r²SCAN predicts that a (110) slab of Nb3Ru4Ta (P4/mmm) (4.3 Å film) has a surface formation energy of 2.4 J/m^2. PET-OMat-S (machine-learned potential) predicts that a (110) slab of Fe3NiPt2 (P4/mmm) (5.6 Å film) has a surface formation energy of 2.2 J/m^2. SCAN+rVV10 predicts that the (0001) surface of InAu3Sn3 (R-3) (11.9 Å film) (remark: doubtful: it includes the strain energy of another functional's geometry) has a surface formation energy of 0.5 J/m^2. r²SCAN predicts that a (10-10) slab of AgSc6Te2 (P-62m) (20.2 Å film) has a surface formation energy of 1.0 J/m^2. PBEsol gives the (11-20) surface of YAgAl (P-6m2) (4.6 Å film) (remark: doubtful: the cells may differ in a second way, such as a distortion that only some of them made, so their differences needn't come from the stated change) a surface formation energy of 1.4 J/m^2. PBEsol gives a (11-20) slab of AuClCsRb (R3m) (7.2 Å film) a surface formation energy of 0.2 J/m^2. HSE06 gives a (11-20) slab of CuGaLaNi (R3m) (10.5 Å film) (remark: doubtful: it includes the strain energy of another functional's geometry) a surface formation energy of 1.2 J/m^2. PBEsol predicts that a (11-20) slab of HfN4NbZr2 (R-3m) (6.4 Å film) has a surface formation energy of 2.8 J/m^2. HSE06 gives a (10-10) slab of AuCa3Ge2Sn3 (P-62m) (13.0 Å film) (remark: doubtful: it includes the strain energy of another functional's geometry) a surface formation energy of 0.5 J/m^2. PET-OMat-S (machine-learned potential) gives the (001) surface of VPt5Ni6 (Immm) (16.9 Å film) a surface formation energy of 1.9 J/m^2. SevenNet-0 (machine-learned potential) gives a (10-11) slab of BaMg2O8P2 (P-3) (4.0 Å film) a surface formation energy of 0.5 J/m^2. LDA predicts that a (10-10) slab of Mg2Ni3P (P6_3/mmc) (12.7 Å film) (remark: doubtful: it includes the strain energy of another functional's geometry) has a surface formation energy of 2.1 J/m^2.